Simulation summary

According to PBE+D3(BJ), monoclinic WMo4S10 (Cm) (+1% biaxial strain in the (100) plane) has a hole mass (harmonic mean over directions) of 0.660 m_e, an energy relative to the unstrained cell of 1.694 meV/atom and a mean in-plane stress, positive in tension of 1.741 GPa.

At the PBEsol level, a nanosheet of Al6Se5S (remark: doubtful) shows a hole mass (harmonic mean over directions) of 3.012 m_e.

At the PET-MAD-S 1.6 (machine-learned potential) level, triclinic CuHfF6 (P-1) (remark: doubtful) shows an energy of formation of -3.12 eV per atom.

According to HSE06, half-Heusler HfNiSi has a computed band gap of 0.87 eV.